First-principles data

DFT-PBEsol run on ordered ZnSiP₀.₅As₁.₅ (C2), phosphorus-site sulfur, 1 in 4 finished: substitution energy E_sub = 0.6 eV
DFT (r2SCAN) run on WFeIr₆ (P4/mmm), iridium-site platinum (site 2 of 2), 1 in 24 finished: substitution energy E_sub = -0.1 eV
DFT (r2SCAN) run on Y₃Sc₂InN₆ (C2), yttrium-site calcium (site 1 of 3), 1 in 9 finished: substitution energy E_sub = 2.8 eV
DFT (LDA) run on Ga4GeSb2Se (I-42m), Sn substituting for Sb, 1 in 10 (remark: doubtful: it includes the strain energy of another functional's geometry) finished: substitution energy E_sub = 0.7 eV
TM run on MgAl₂O₄ (magnesium aluminum oxide) (Cmcm), aluminum-site cobalt, 1 in 20 (remark: doubtful: it includes the strain energy of another functional's geometry) finished: substitution energy E_sub = 5.8 eV
PET-MAD-S 1.6 (machine-learned potential) run on ordered Ge₀.₇₅Si₀.₂₅ (Pmma), germanium-site carbon (site 1 of 3), 1 in 24 finished: substitution energy E_sub = 2.2 eV
hybrid DFT (HSE06) run on Zr₄GaGe₇ (C2), gallium-site zinc, 1 in 4 finished: substitution energy E_sub = 0.4 eV
DFT (r2SCAN) run on Al₆C₃N₂ (R-3m), nitrogen-site fluorine, 1 in 8 finished: substitution energy E_sub = 0.3 eV
MACE-MPA-0 (machine-learned potential) run on Mg4La2PtCu (Amm2), Mn substituting for Cu, 1 in 4 finished: substitution energy E_sub = 1.1 eV
vdW-DF-cx run on PtTa₂S₆ (C2/m), sulfur-site selenium (site 2 of 3), 1 in 18 (remark: doubtful: it includes the strain energy of another functional's geometry) finished: substitution energy E_sub = 0.7 eV
PET-OMat-S (machine-learned potential) run on MnAl (manganese aluminum) (Pm-3m), manganese-site hafnium, 1 in 16 finished: substitution energy E_sub = 1.2 eV
hybrid DFT (HSE06) run on MgHfPt₂Bi₂ (Fdd2), hafnium-site niobium, 1 in 4 (remark: doubtful: it includes the strain energy of another functional's geometry) finished: substitution energy E_sub = 1.9 eV